Simulation summary

pristine Al(111), surface Al atom (bonded to 6 Al, and to Cl and Ti of the adsorbate; 0.3 Å above the adsorbate-free surface's top heavy atom) beside the adsorbed product of the step TiCl4 → TiCl3* + Cl*, θ = 0.91 nm⁻² / r²SCAN+rVV10 (remark: the product may have lower forms) / shortest Al-Al bond distance: 2.80 Å / longest Al-Al bond distance: 2.86 Å / Al–Cl bond length to the adsorbate: 2.50 Å / Al–Ti bond length to the adsorbate: 3.09 Å